Computed values

Si(110) slab with H atoms on the remaining surface sites, band of the Si-H stretch of SiH bonded to three Si (2 modes per cell) at the reacting site before the step SiH2Cl2(g) → SiH2Cl* + Cl* (at two bonded surface atoms (bare Si and bare Si)), 1.3 nm² cell | GGA-PBEsol (remark: not checked against measurements) | per-cell infrared absorption intensity for light polarized normal to the surface: 14 km/mol
α-cristobalite SiO2(101) with 4.9 single silanols per nm², band of the torsion of OH bonded to Si (one mode per cell) at the reacting site after the step O-HfCl3* + NH3 → O-HfCl2(NH2)* + HCl (earlier: HfCl4 binds at O-H and loses Cl as HCl), 1.6 nm² cell | rev-vdW-DF2 (remark: not checked against measurements; the product may have lower forms) | per-cell infrared absorption intensity for light polarized normal to the surface: 0.2 km/mol
β-Si3N4(0001) with 6.0 NH2 and 6.0 NH per nm², band of the bend of NH bonded to two Si (the lower in wavenumber of 2 such; one mode per cell) at the reacting site after the step N-H* + SiH2I2 → N-SiH2I* + HI, 1.5 nm² cell | GGA-PBEsol (remark: not checked against measurements; the product may have lower forms) | per-cell infrared absorption intensity for light polarized normal to the surface: 14 km/mol